Q: What does r2SCAN molecular dynamics give for the recoil ejection of AlF from the surface of aluminum (110) (clean starting surface, added fluorine coverage 2.2 nm⁻²) (whole AlF group kicked along the outward surface normal, 7 Al–Al bonds to the surface, group's Al atom 1.67 Å below the topmost atom, 0.90 nm² cell, 0 K) (remark: not checked against measurements)?
A: The estimated outward kinetic energy of the ejected AlF after a recoil of 2.483 eV is 0.01 eV, the estimated outward kinetic energy of the ejected AlF after a recoil of 2.62 eV is 0.14 eV and the estimated outward kinetic energy of the ejected AlF after a recoil of 3.468 eV is 1.03 eV.

Q: What does hybrid DFT (HSE06) give for a substitutional Ni impurity at the Si site (Ni_Si) in HfSiO4 (hafnium(IV) silicate) (space group I41/amd)?
A: The nearest-neighbour distance d_NN of Ni (neighbour: O), charge +1 is 1.68 Å, the magnitude of the Ni displacement from its lattice site for defect charge +1 is 0.00 Å, the nearest-neighbour distance d_NN of Ni (neighbour: O), charge 0 is 1.72 Å, the magnitude of the Ni displacement from its lattice site for defect charge 0 is 0.00 Å, the nearest-neighbour distance d_NN of Ni (neighbour: O), charge -1 is 1.78 Å and the magnitude of the Ni displacement from its lattice site for defect charge -1 is 0.00 Å.

Q: What does harmonic transition-state theory on rev-vdW-DF2 give for the reaction HI* → H* + I* on Mo(110) precovered with 2.3 acac per nm² (1.75 nm² cell, acac: acetylacetonate) (remark: this method missed its lab check on clean surfaces' barriers; the layer has a lower arrangement that the search missed; any barrier to entering the layer is left out; the saddle is mainly another motion than the bond's breaking)?
A: The log10 of the reactive sticking probability at 300 °C, assuming no blocking by the layer is -1.8.

Task: estimate the PBEsol ΔSCF on r2SCAN+rVV10 geometries result for an N atom (in C2H8NSi; bonded to 2 C and Si, and to Al of the surface) of reacted SiH3(NMe2) (split into C2H8NSi (on Al and N) and H (on Al)) on pristine AlN(10-10) (adsorbed at an areal density of 1.08/nm²) (remark: not checked against measurements; other products may be lower).
Answer: core-level N 1s binding-energy shift (relative to N bonded to 2 C and Si in gaseous SiH3(NMe2)) 0.43 eV